With r2SCAN, we obtain for chromium diantimonide [Pnnm, #58] a one-dimensional r.m.s. amplitude of vibration of chromium atoms at 298 K of 0.082 Å and a one-dimensional r.m.s. amplitude of vibration of antimony atoms at 298 K of 0.087 Å.

Calculations on LuBi2O4Cl [P4/mmm, #123] with r2SCAN yield a one-dimensional r.m.s. amplitude of vibration of lutetium atoms at 298 K of 0.076 Å, a one-dimensional r.m.s. amplitude of vibration of bismuth atoms at 298 K of 0.074 Å, a one-dimensional r.m.s. amplitude of vibration of oxygen atoms at 298 K of 0.084 Å and a one-dimensional r.m.s. amplitude of vibration of chlorine atoms at 298 K of 0.128 Å.

Calculations on K2(HF)4(HF2)F [P21/c, #14] with r2SCAN yield a one-dimensional r.m.s. amplitude of vibration of potassium atoms at 298 K of 0.162 Å, a one-dimensional r.m.s. amplitude of vibration of hydrogen atoms at 298 K of 0.196 Å and a one-dimensional r.m.s. amplitude of vibration of fluorine atoms at 298 K of 0.188 Å.

With r2SCAN, we obtain for MgFe6Ge6 [P6/mmm] a one-dimensional r.m.s. amplitude of vibration of magnesium atoms at 298 K of 0.111 Å, a one-dimensional r.m.s. amplitude of vibration of iron atoms at 298 K of 0.068 Å and a one-dimensional r.m.s. amplitude of vibration of germanium atoms at 298 K of 0.076 Å.

With r2SCAN+rVV10, we obtain for MgAl2Se4 [I-42m] a one-dimensional r.m.s. amplitude of vibration of magnesium atoms at 298 K of 0.117 Å, a one-dimensional r.m.s. amplitude of vibration of aluminum atoms at 298 K of 0.103 Å and a one-dimensional r.m.s. amplitude of vibration of selenium atoms at 298 K of 0.104 Å.

Calculations on AgZn3(CO3)4 [C2, #5] with r2SCAN yield a one-dimensional r.m.s. amplitude of vibration of silver atoms at 298 K of 0.096 Å, a one-dimensional r.m.s. amplitude of vibration of zinc atoms at 298 K of 0.087 Å, a one-dimensional r.m.s. amplitude of vibration of carbon atoms at 298 K of 0.080 Å and a one-dimensional r.m.s. amplitude of vibration of oxygen atoms at 298 K of 0.099 Å.

With r2SCAN, we obtain for CrAsTe [P213, #198] a one-dimensional r.m.s. amplitude of vibration of chromium atoms at 298 K of 0.074 Å, a one-dimensional r.m.s. amplitude of vibration of arsenic atoms at 298 K of 0.078 Å and a one-dimensional r.m.s. amplitude of vibration of tellurium atoms at 298 K of 0.075 Å.

With r2SCAN, we obtain for Ca3Al2As4 [Pnnm] a one-dimensional r.m.s. amplitude of vibration of calcium atoms at 298 K of 0.108 Å, a one-dimensional r.m.s. amplitude of vibration of aluminum atoms at 298 K of 0.091 Å and a one-dimensional r.m.s. amplitude of vibration of arsenic atoms at 298 K of 0.090 Å.

Calculations on YScO2Se [P21/m, #11] with r2SCAN yield a one-dimensional r.m.s. amplitude of vibration of yttrium atoms at 298 K of 0.072 Å, a one-dimensional r.m.s. amplitude of vibration of scandium atoms at 298 K of 0.078 Å, a one-dimensional r.m.s. amplitude of vibration of oxygen atoms at 298 K of 0.079 Å and a one-dimensional r.m.s. amplitude of vibration of selenium atoms at 298 K of 0.094 Å.

Calculations on LaCuHf2N4 [Cmcm, #63] with r2SCAN yield a one-dimensional r.m.s. amplitude of vibration of lanthanum atoms at 298 K of 0.067 Å, a one-dimensional r.m.s. amplitude of vibration of copper atoms at 298 K of 0.069 Å, a one-dimensional r.m.s. amplitude of vibration of hafnium atoms at 298 K of 0.061 Å and a one-dimensional r.m.s. amplitude of vibration of nitrogen atoms at 298 K of 0.069 Å.

With r2SCAN, we obtain for MgZnSi2As4 [I-4, #82] a one-dimensional r.m.s. amplitude of vibration of magnesium atoms at 298 K of 0.110 Å, a one-dimensional r.m.s. amplitude of vibration of zinc atoms at 298 K of 0.109 Å, a one-dimensional r.m.s. amplitude of vibration of silicon atoms at 298 K of 0.087 Å and a one-dimensional r.m.s. amplitude of vibration of arsenic atoms at 298 K of 0.089 Å.

With r2SCAN, we obtain for Y4C7 [P21/c, #14] a one-dimensional r.m.s. amplitude of vibration of yttrium atoms at 298 K of 0.070 Å and a one-dimensional r.m.s. amplitude of vibration of carbon atoms at 298 K of 0.080 Å.

Calculations on BaAl4Sb2O12 [I4/m] with r2SCAN yield a one-dimensional r.m.s. amplitude of vibration of barium atoms at 298 K of 0.092 Å, a one-dimensional r.m.s. amplitude of vibration of aluminum atoms at 298 K of 0.059 Å, a one-dimensional r.m.s. amplitude of vibration of antimony atoms at 298 K of 0.051 Å and a one-dimensional r.m.s. amplitude of vibration of oxygen atoms at 298 K of 0.067 Å.

With r2SCAN+rVV10, we obtain for MgCdSe2 [P-4m2, #115] a one-dimensional r.m.s. amplitude of vibration of magnesium atoms at 298 K of 0.133 Å, a one-dimensional r.m.s. amplitude of vibration of cadmium atoms at 298 K of 0.142 Å and a one-dimensional r.m.s. amplitude of vibration of selenium atoms at 298 K of 0.125 Å.

With r2SCAN, we obtain for LaNiSi [I41md, #109] a one-dimensional r.m.s. amplitude of vibration of lanthanum atoms at 298 K of 0.093 Å, a one-dimensional r.m.s. amplitude of vibration of nickel atoms at 298 K of 0.096 Å and a one-dimensional r.m.s. amplitude of vibration of silicon atoms at 298 K of 0.092 Å.

With r2SCAN, we obtain for CaIn2SnO6 [R3, #146] a one-dimensional r.m.s. amplitude of vibration of calcium atoms at 298 K of 0.077 Å, a one-dimensional r.m.s. amplitude of vibration of indium atoms at 298 K of 0.066 Å, a one-dimensional r.m.s. amplitude of vibration of tin atoms at 298 K of 0.060 Å and a one-dimensional r.m.s. amplitude of vibration of oxygen atoms at 298 K of 0.078 Å.

With r2SCAN+rVV10, we obtain for niobium oxydiiodide [C2, #5] a one-dimensional r.m.s. amplitude of vibration of niobium atoms at 298 K of 0.086 Å, a one-dimensional r.m.s. amplitude of vibration of oxygen atoms at 298 K of 0.105 Å and a one-dimensional r.m.s. amplitude of vibration of iodine atoms at 298 K of 0.106 Å.

Calculations on ruthenium dinitride [Pnnm, #58] with r2SCAN yield a one-dimensional r.m.s. amplitude of vibration of ruthenium atoms at 298 K of 0.051 Å and a one-dimensional r.m.s. amplitude of vibration of nitrogen atoms at 298 K of 0.060 Å.

With r2SCAN, we obtain for Sr5Ir3O12 [P-62m, #189] a one-dimensional r.m.s. amplitude of vibration of strontium atoms at 298 K of 0.076 Å, a one-dimensional r.m.s. amplitude of vibration of iridium atoms at 298 K of 0.057 Å and a one-dimensional r.m.s. amplitude of vibration of oxygen atoms at 298 K of 0.077 Å.

Calculations on Rb4Fe2O5 [C2/c] with r2SCAN+U yield a one-dimensional r.m.s. amplitude of vibration of rubidium atoms at 298 K of 0.143 Å, a one-dimensional r.m.s. amplitude of vibration of iron atoms at 298 K of 0.105 Å and a one-dimensional r.m.s. amplitude of vibration of oxygen atoms at 298 K of 0.141 Å.

With r2SCAN+rVV10, we obtain for Na2Te [Fm-3m] a one-dimensional r.m.s. amplitude of vibration of sodium atoms at 298 K of 0.154 Å and a one-dimensional r.m.s. amplitude of vibration of tellurium atoms at 298 K of 0.127 Å.

Calculations on WSb2O6 [P21, #4] with r2SCAN yield a one-dimensional r.m.s. amplitude of vibration of tungsten atoms at 298 K of 0.071 Å, a one-dimensional r.m.s. amplitude of vibration of antimony atoms at 298 K of 0.093 Å and a one-dimensional r.m.s. amplitude of vibration of oxygen atoms at 298 K of 0.100 Å.

With r2SCAN+rVV10, we obtain for BaSrAuAs [F-43m] a one-dimensional r.m.s. amplitude of vibration of barium atoms at 298 K of 0.110 Å, a one-dimensional r.m.s. amplitude of vibration of strontium atoms at 298 K of 0.117 Å, a one-dimensional r.m.s. amplitude of vibration of gold atoms at 298 K of 0.144 Å and a one-dimensional r.m.s. amplitude of vibration of arsenic atoms at 298 K of 0.108 Å.

With r2SCAN, we obtain for arsenopyrite-type FeAsTe a one-dimensional r.m.s. amplitude of vibration of iron atoms at 298 K of 0.056 Å, a one-dimensional r.m.s. amplitude of vibration of arsenic atoms at 298 K of 0.062 Å and a one-dimensional r.m.s. amplitude of vibration of tellurium atoms at 298 K of 0.060 Å.